Calculated properties

| Formula | System | Theory | Remark | Absolute IR intensity A per cell (E-field perpendicular to the surface) [km/mol] |
|---|---|---|---|---|
| amorphous SiO2 with 4.1 OH/nm² | band of the bend of OH bonded to Si (mixed with the Si-O stretch of OH bonded to Si; motion of the slab's own bonds; the higher in wavenumber of 2 such; one mode per cell) at the reacting site before the step O-H* + SiCl4 → O-SiCl3* + HCl, lateral cell size 1.5 nm² | PBEsol | not checked against measurements; one small patch, and a learned potential made the glass; less sure, as it couples to atoms that were held | 76 |
| otherwise H-covered Si(001)-2×1 | band of the twist of SiH2 bonded to C and Ge (mixed with the rock of CH3 bonded to Si; one mode per cell) at the reacting site after the step SiH3CH3(g) → SiH2CH3* + H* (at the two atoms of one dimer (bare Ge and bare Ge)), 2.4 nm² cell | r2SCAN+rVV10 | not checked against measurements; this method's intensities are noisy on Si and Ge, and weak ones by twofold or more; the product may have lower forms | 0.0 |